| crystal | symmetry | case | functional | remark | result |
|---|---|---|---|---|---|
| PbCd3Se2Te2 | Cm, No. 8 | P replacing Se (4-fold site), 1 in 8 | r2SCAN+rVV10 | doubtful | net spin magnetic moment per cell 0.333 μ_B; largest on-site spin moment 0.072 μ_B |
| InO | I4/mmm, No. 139 | Pb replacing In, 10% Pb | BEEF-vdW | doubtful: the moment doesn't fit the electron count, so bands are partly filled on this k-mesh | net spin magnetic moment per cell 0.556 μ_B; largest on-site spin moment 0.127 μ_B |
| NiAl2O4 | I41/amd, No. 141 | Te replacing Ni, 1 in 4 | HSE03 | - | net spin magnetic moment per cell 4.745 μ_B; largest on-site spin moment 1.554 μ_B |
| In2Al2BAs5 | R3m, No. 160 | neutral vacancy on the In sublattice (site 1 of 2), 40-atom cell | r2SCAN | doubtful: the moment doesn't fit the electron count, so bands are partly filled on this k-mesh | net spin magnetic moment per cell 0.640 μ_B; largest on-site spin moment 0.093 μ_B |
| SrPuO4 | R-3m, No. 166 | neutral Pu-on-Sr antisite defect, 24-atom cell | HSE12s | - | net spin magnetic moment per cell 14 μ_B; largest on-site spin moment 3.047 μ_B |
| Sr4OCl6 | P63mc, No. 186 | K replacing Sr (10-fold site), 1 in 16 | LDA | - | net spin magnetic moment per cell 1 μ_B; largest on-site spin moment 0.696 μ_B |
| MgZn3S3Te | Pm, No. 6 | neutral vacancy on the Zn sublattice (site 2 of 3), 32-atom cell | r2SCAN | doubtful | net spin magnetic moment per cell 0.218 μ_B; largest on-site spin moment 0.058 μ_B |
| Ba4N2FBr | R-3m, No. 166 | Ge replacing N, 1 in 8 | r2SCAN+rVV10 | - | net spin magnetic moment per cell 1 μ_B; largest on-site spin moment 0.494 μ_B |
| Y2NiGe3 | P6/mmm, No. 191 | Fe replacing Ni, 1 in 4 | HSE06 | doubtful | net spin magnetic moment per cell 2.139 μ_B |
| Al7P2As5 | Imm2, No. 44 | neutral vacancy on the As sublattice (site 3 of 3), 28-atom cell | r2SCAN+D4 | - | net spin magnetic moment per cell 1 μ_B; largest on-site spin moment 0.101 μ_B |
| BiInMn2O6 | R3, No. 146 | Sn replacing Bi, 1 in 4 | PBEsol | - | net spin magnetic moment per cell 33 μ_B; largest on-site spin moment 3.642 μ_B |
| tavorite-type LiFeSO4F | - | Nb replacing S, 1 in 4 | r2SCAN+rVV10 | doubtful | net spin magnetic moment per cell 0.160 μ_B; largest on-site spin moment 3.687 μ_B |